Compound	Space group	Method	ΔE<sub>f</sub> [eV/atom]
Zr<sub>4</sub>Ni<sub>2</sub>In<sub>5</sub>	P2/m	r2SCAN	-0.45
SrYIr<sub>4</sub>	F-43m	r2SCAN	-0.59
Ba3In2Al	P21/c	r2SCAN	-0.38
EuNiIO<sub>6</sub>	P312	r2SCAN	-1.42
La<sub>4</sub>BiTeSe<sub>2</sub>	P2/m	r²SCAN+rVV10	-1.92
La<sub>7</sub>As<sub>5</sub>Te	Cmcm	r²SCAN+rVV10	-1.69
Y<sub>4</sub>Pt<sub>3</sub>Si	Pmm2	r2SCAN	-1.22
Ho2CrS4	Pca21	r2SCAN	-1.95
VMo<sub>2</sub>Ir<sub>3</sub>	Pmmm	r2SCAN	-0.39
RuPtGa<sub>2</sub>	P4/mmm	r2SCAN	-0.50
U<sub>2</sub>Mo<sub>3</sub>Ge<sub>4</sub>	P2<sub>1</sub>/c	r2SCAN	-0.33
Cr<sub>5</sub>Ge<sub>3</sub>C	P6<sub>3</sub>/mcm	r2SCAN	0.04
CaMn2Si2C	P4/mmm	r2SCAN	-0.27
TlC<sub>3</sub>ON<sub>3</sub>	C2/c	r2SCAN	0.27
Fe<sub>2</sub>InO<sub>4</sub>	Cm	r²SCAN+U	-1.66
LiTl2TbCl6	P21/c	r²SCAN+rVV10	-2.02